monoclinic HfO2 [P21/c, No. 14], Sc-for-Hf substitution adjacent to Li in an interstitial position, charge +1, spin 1/2, about C1 symmetry, nucleus: Sc with 7 O at 2.04 to 2.27 Å and 1 Li at 2.43 Å, part of the defect, 2.19 Å from the atom with the most spin | PBEsol on HSE06 geometries | net spin on the atom (in its Voronoi cell) -0.009 electrons
4H-SiC [P63mc], Be on Si's site next to P on Si's site, 4H polytype, charge 0, spin 1/2, on the hexagonal site of Si and the quasi-cubic site of Si, about C1 symmetry, nucleus: P with 4 C at 1.78 to 1.84 Å, part of the defect, 4.51 Å from the atom with the most spin | PBEsol on HSE06 geometries | net spin on the atom (in its Voronoi cell) 0.003 electrons